Computed values

RuCl₂(CO)₃(ads) on CO-precovered Ru(0001) with a CO areal density of 7.9 × 10^14 cm⁻², surface cell area 1.02 nm²
functional: r2SCAN+rVV10//rev-vdW-DF2
remark: the same calculation in rev-vdW-DF2 missed its lab check on clean surfaces; an adsorbed state may be short-lived; it may split as it lands
change in adsorption energy from the clean surface (positive if weaker): 2.17 eV

H₂ adsorbed on I-precovered Mo(110) with 6.2 I atoms per nm², surface cell area 1.12 nm²
functional: rev-vdW-DF2
remark: this method missed its lab check on clean surfaces; it may split as it lands
change in adsorption energy from the clean surface (positive if weaker): 0.22 eV